LDA predicts that Sn4HfSe10 (#164) (-0.5% (0001) biaxial strain) has a reciprocal of the direction-averaged inverse hole effective mass of 0.263 m_e.

r2SCAN predicts that ordered Ga0.625Al0.375As (#160) (+0.5% [11-20] uniaxial strain) has a reciprocal of the direction-averaged inverse hole effective mass of 0.199 m_e, a ΔE vs. the undeformed cell of 0.193 meV/atom and a σ (uniaxial, tension positive) of 0.600 GPa.

PBEsol+D3(BJ) gives ordered Sr0.5Ca0.5SO4 (#148) a reciprocal of the direction-averaged inverse hole effective mass of 2.788 m_e.

r2SCAN gives MgGeS3 (#62) a reciprocal of the direction-averaged inverse hole effective mass of 0.414 m_e and a median optical transition energy of 3.221 eV.

r2SCAN gives C16H24Cl4CuN2 (#5) (remark: doubtful) a reciprocal of the direction-averaged inverse hole effective mass of 8.839 m_e.

r2SCAN predicts that InCa2BaO4F (#140) (remark: doubtful) has a reciprocal of the direction-averaged inverse hole effective mass of 3.567 m_e.

r2SCAN predicts that RhBO3 (#167) has a reciprocal of the direction-averaged inverse hole effective mass of 1.940 m_e, a VRH shear modulus G of 117.6 GPa, a Hill Young's modulus EH of 301.3 GPa, a c11 of 465.2 GPa and a c12 of 171.0 GPa.

r2SCAN+rVV10 predicts that krypton (#194) has a reciprocal of the direction-averaged inverse hole effective mass of 1.932 m_e.

BLYP+D3 gives MgCs2GeS4 (#121) a reciprocal of the direction-averaged inverse hole effective mass of 1.039 m_e, a VRH shear modulus G of 8.15 GPa, a Hill Young's modulus EH of 21.69 GPa, a c11 of 37.91 GPa and a c12 of 10.60 GPa.

r2SCAN+D3(BJ) predicts that LiCdCl3 (Cmc21) has a reciprocal of the direction-averaged inverse hole effective mass of 1.261 m_e.

r2SCAN predicts that PbCdSe2 (P3m1) (at 2 GPa) has a reciprocal of the direction-averaged inverse hole effective mass of 1.075 m_e.

r2SCAN+D3(BJ) gives C18H12N2Se2 (#5) a reciprocal of the direction-averaged inverse hole effective mass of 2.300 m_e.

r2SCAN+D3(BJ)-ATM gives monoclinic benzene (C6H6) (remark: doubtful) a reciprocal of the direction-averaged inverse hole effective mass of 2.558 m_e.

PBEsol gives AlAgGeO4 (#82) (-2.4% (001) biaxial strain) a reciprocal of the direction-averaged inverse hole effective mass of 2.798 m_e, a ΔE vs. the undeformed cell of 4.414 meV/atom and an average in-plane stress (tensile positive) of -1.967 GPa.

r2SCAN+D3(BJ)-ATM predicts that ordered Ga0.2In0.6Al0.2N (#160) has a reciprocal of the direction-averaged inverse hole effective mass of 0.235 m_e.

LDA predicts that C4H5BrClN3 (#2) (at 1 gigapascals) (remark: doubtful) has a reciprocal of the direction-averaged inverse hole effective mass of 1.413 m_e.